Mo(110)-(2×1) with 0.5 ML of O in threefold hollow sites, C atom (in C2H5; bonded to 3 H and C) of reacted GaEt3 (split into C4H10Ga (on O) and C2H5 (on Mo)), areal coverage of 0.89 per square nanometer; PBEsol ΔSCF on r2SCAN+rVV10 geometries (remark: its lab check passed, but had no case like this; other products may be lower); Fermi-referenced C 1s XPS binding energy calibrated to a single measured peak 284.24 eV
amorphous SiO2 with 4.1 OH per nm², C atom (in a molecule with no bond to the surface; bonded to 2 O and C) of intact adsorbed tBuCOOH, coverage 0.69 per nm²; r2SCAN ΔSCF on r2SCAN+rVV10 geometries (remark: its lab check passed, but had no case like this; one small patch, and a learned potential made the glass; the surface is metastable, as it has a lower form; less sure, as electrons probably drifted into a level that the hole pulls down); C 1s core-level binding energy (CLBE, from the surface's pre-adsorption vacuum level, aligned to one measured peak) 294.71 eV
amorphous HfO2 with 6.7 OH per nm², C atom (bonded to 3 H and Si; one of 3 alike) of intact adsorbed SiMe3(OMe), coverage 0.84 per nm²; HSE06 ΔSCF on r2SCAN+rVV10 geometries (remark: its lab check passed, but had no case like this; one small patch, and a learned potential made the glass); C 1s core-level binding energy (CLBE, from the surface's pre-adsorption vacuum level, aligned to one measured peak) 289.02 eV
adsorbate-free Rh (111) facet, C atom (bonded to 3 H and C) of intact adsorbed EtSH, areal coverage of 1.01 per square nanometer; RPBE ΔSCF on r2SCAN+rVV10 geometries (remark: its lab check passed, but had no case like this; at best metastable, as a reacted form is lower; the hole is probably overscreened in this small cell); Fermi-referenced C 1s XPS binding energy calibrated to a single measured peak 285.11 eV
adsorbate-free Ru (0001) facet, C atom (in C10H9Ru; bonded to H, 2 C and Ru; one of 7 alike) of reacted RuCp2 (split into C10H9Ru (on Ru) and H (on Ru)), areal coverage of 0.99 per square nanometer; r2SCAN ΔSCF on r2SCAN+rVV10 geometries (remark: its lab check passed, but had no case like this; other products may be lower); Fermi-referenced C 1s XPS binding energy calibrated to a single measured peak 284.31 eV
Si(100)-(2×1):Cl with Cl–Si–Si–Cl dimers, C atom (in C11H13Hf; bonded to 3 H and Hf) of reacted HfCp2Me2 (split into C11H13ClHf (with Cl from the slab, with no bond to the surface) and CH3 (on Si)), areal coverage of 0.85 per square nanometer; PBEsol ΔSCF on r2SCAN+rVV10 geometries (remark: its lab check passed, but had no case like this; other products may be lower); C 1s core-level binding energy (CLBE, from the surface's pre-adsorption vacuum level, aligned to one measured peak) 288.18 eV
pristine RuAl(110), C atom (bonded to 2 F and C, and to Ru of the surface; one of 2 alike) of intact adsorbed hexafluorobutadiene, areal coverage of 1.00 per square nanometer; PBEsol ΔSCF on r2SCAN+rVV10 geometries (remark: its lab check passed, but had no case like this; at best metastable, as a reacted form is lower); Fermi-referenced C 1s XPS binding energy calibrated to a single measured peak 287.72 eV
(0001)-oriented β-Si3N4 with surface concentrations of 6.0 × 10¹⁴ NH2/cm² and 6.0 × 10¹⁴ NH/cm², C atom (in C13H17HfO; bonded to 3 H and C; one of 2 alike) of the adsorbed product of the step N-H* + Hf(MeCp)2Me(OMe) → N-Hf(MeCp)2(OMe)* + CH4, areal coverage of 0.67 per square nanometer; r2SCAN ΔSCF on r2SCAN+rVV10 geometries (remark: its lab check passed, but had no case like this; the product may have lower forms); C 1s core-level binding energy (CLBE, from the surface's pre-adsorption vacuum level, aligned to one measured peak) 289.74 eV
bare amorphous InGaZnO4, C atom (in C2H3O2; bonded to 2 O and C) of reacted acetic acid (split into C2H3O2 (on In and Zn) and H (on O)), coverage 0.86 per nm²; HSE06 ΔSCF on r2SCAN+rVV10 geometries (remark: its lab check passed, but had no case like this; one small patch, and a learned potential made the glass; other products may be lower; less sure, as electrons probably drifted into a level that the hole pulls down); C 1s core-level binding energy (CLBE, from the surface's pre-adsorption vacuum level, aligned to one measured peak) 295.13 eV
Ir(111) surface with a 1/4 ML (2×2) oxygen overlayer in fcc hollow sites, C atom (bonded to O and 2 C, and to O of the surface) of intact adsorbed hexafluoroacetylacetone (enol), areal coverage of 0.98 per square nanometer; PBEsol ΔSCF on r2SCAN+rVV10 geometries (remark: its lab check passed, but had no case like this; a bond of the surface opens); Fermi-referenced C 1s XPS binding energy calibrated to a single measured peak 287.53 eV
adsorbate-free Co (0001) facet, C atom (in CH3; bonded to 3 H, and to 3 Co of the surface; one of 2 alike) of reacted AlMe3 (split into CH3Al (on Co) and 2 × CH3 (on Co)), areal coverage of 1.19 per square nanometer; RPBE ΔSCF on r2SCAN+rVV10 geometries (remark: its lab check passed, but had no case like this; other products may be lower); Fermi-referenced C 1s XPS binding energy calibrated to a single measured peak 283.96 eV
adsorbate-free W (110) facet, C atom (bonded to H, O and 2 C) of intact adsorbed iPrOH, areal coverage of 0.88 per square nanometer; r2SCAN ΔSCF on r2SCAN+rVV10 geometries (remark: its lab check passed, but had no case like this); Fermi-referenced C 1s XPS binding energy calibrated to a single measured peak 286.83 eV
pristine NiSi(010) in the Pnma setting with b as the smallest lattice parameter, C atom (bonded to 3 H and C) of intact adsorbed Pt(MeCp)Me3, areal coverage of 0.89 per square nanometer; RPBE ΔSCF on r2SCAN+rVV10 geometries (remark: its lab check passed, but had no case like this; the thin slab distorts; the surface is metastable, as it has a lower form; partly dissociated, with a bond stretched by over 18%; at best metastable, as a reacted form is lower; a charge-transfer final state, so the main line may lie higher); Fermi-referenced C 1s XPS binding energy calibrated to a single measured peak 285.28 eV
pristine AlN(10-10), C atom (bonded to 2 C and N) of intact adsorbed aniline, areal coverage of 1.08 per square nanometer; HSE06 ΔSCF on r2SCAN+rVV10 geometries (remark: its lab check passed, but had no case like this; less sure, as electrons probably drifted into a level that the hole pulls down); C 1s core-level binding energy (CLBE, from the surface's pre-adsorption vacuum level, aligned to one measured peak) 291.66 eV
adsorbate-free Cu (111) facet, C atom (bonded to H, O and 2 C) of intact adsorbed iPrOH, areal coverage of 1.14 per square nanometer; RPBE ΔSCF on r2SCAN+rVV10 geometries; Fermi-referenced C 1s XPS binding energy calibrated to a single measured peak 286.41 eV
bare CoSi2(111), ending in a Si-Co-Si trilayer, C atom (bonded to 3 H and N; one of 2 alike) of intact adsorbed SiMe3(NMe2), coverage 0.91 per nm²; r2SCAN ΔSCF on r2SCAN+rVV10 geometries (remark: its lab check passed, but had no case like this); Fermi-referenced C 1s XPS binding energy calibrated to a single measured peak 285.59 eV
pristine (001) facet of C54-type TiSi2, C atom (bonded to H, 2 C and Mg, and to Ti of the surface) of intact adsorbed MgCp2, areal coverage of 0.64 per square nanometer; r2SCAN ΔSCF on r2SCAN+rVV10 geometries (remark: its lab check passed, but had no case like this; the thin slab distorts; the surface is metastable, as it has a lower form; partly dissociated, with a bond stretched by over 18%); Fermi-referenced C 1s XPS binding energy calibrated to a single measured peak 284.46 eV
pristine NiAl(110), C atom (in CF; bonded to F, and to 2 Ni and 2 Al of the surface) of reacted CF2 (split into CF (on Al and Ni) and F (on Al)), areal coverage of 1.08 per square nanometer; RPBE ΔSCF on r2SCAN+rVV10 geometries (remark: its lab check passed, but had no case like this; other products may be lower); Fermi-referenced C 1s XPS binding energy calibrated to a single measured peak 284.48 eV
hydroxylated α-Al2O3(0001) slab carrying 15.3 bridging OH groups per square nanometer of surface, C atom (in C6H16HfN2; bonded to 3 H and C; one of 2 alike) of the adsorbed product of the step O-H* + O-Hf(NEtMe)3* → (O)2Hf(NEtMe)2* + HNEtMe (earlier: Hf(NEtMe)4 binds at O-H and loses NEtMe as HNEtMe), areal coverage of 0.73 per square nanometer; r2SCAN ΔSCF on r2SCAN+rVV10 geometries (remark: its lab check passed, but had no case like this; the product may have lower forms); C 1s core-level binding energy (CLBE, from the surface's pre-adsorption vacuum level, aligned to one measured peak) 288.90 eV
bare InP(110), C atom (bonded to 3 H and C) of intact adsorbed acetic acid, coverage 0.68 per nm²; HSE06 ΔSCF on r2SCAN+rVV10 geometries (remark: its lab check passed, but had no case like this); C 1s core-level binding energy (CLBE, from the surface's pre-adsorption vacuum level, aligned to one measured peak) 290.81 eV
hydroxylated monoclinic ZrO2(-111), with 4.5 bridging OH per nm², C atom (bonded to 2 C and O) of intact adsorbed acetylacetone (enol), coverage 0.75 per nm²; r2SCAN ΔSCF on r2SCAN+rVV10 geometries (remark: its lab check passed, but had no case like this; at best metastable, as a reacted form is lower; a bond of the surface opens); C 1s core-level binding energy (CLBE, from the surface's pre-adsorption vacuum level, aligned to one measured peak) 291.56 eV
gaseous tetrakis(diethylamido)hafnium (Hf(NEt2)4), C atom (bonded to 2 H, N and C; one of 8 alike), isolated, in vacuum; HSE06 ΔSCF on r2SCAN+rVV10 geometries (remark: its lab check passed, but lacked some of these elements); C 1s ionization potential (IP, relative to vacuum, aligned to one experimental line) 290.65 eV; C 1s XPS peak shift in binding energy, referenced to C with 4 bonded H neighbours in CH4 vapour -0.19 eV
gaseous (diethylamino)silane (SiH3(NEt2)), C atom (bonded to 3 H and C; one of 2 alike), isolated, in vacuum; HSE06 ΔSCF on r2SCAN+rVV10 geometries; C 1s ionization potential (IP, relative to vacuum, aligned to one experimental line) 290.49 eV; C 1s XPS peak shift in binding energy, referenced to C with 4 bonded H neighbours in CH4 vapour -0.35 eV
pristine TiN(100), C atom (bonded to 2 O and C) of intact adsorbed acetic acid, areal coverage of 0.86 per square nanometer; PBEsol ΔSCF on r2SCAN+rVV10 geometries (remark: its lab check passed, but had no case like this); Fermi-referenced C 1s XPS binding energy calibrated to a single measured peak 287.68 eV
gaseous tetraisopropoxotitanium (Ti(OiPr)4), C atom (bonded to 3 H and C; one of 8 alike), isolated, in vacuum; RPBE ΔSCF on r2SCAN+rVV10 geometries; C 1s ionization potential (IP, relative to vacuum, aligned to one experimental line) 290.08 eV; C 1s XPS peak shift in binding energy, referenced to C with 4 bonded H neighbours in CH4 vapour -0.76 eV
bare, distorted (100) surface of cubic TaN, C atom (in C4F2; bonded to 2 C, and to Ta of the surface) of reacted hexafluorobutadiene (split into C4F2 (on N and Ta) and 4 × F (on Ta)), areal coverage of 0.65 per square nanometer; r2SCAN ΔSCF on r2SCAN+rVV10 geometries (remark: its lab check passed, but had no case like this; the thin slab distorts; the surface is metastable, as it has a lower form; the slab is probably too thin, so it may be 0.4 eV off; other products may be lower); Fermi-referenced C 1s XPS binding energy calibrated to a single measured peak 283.15 eV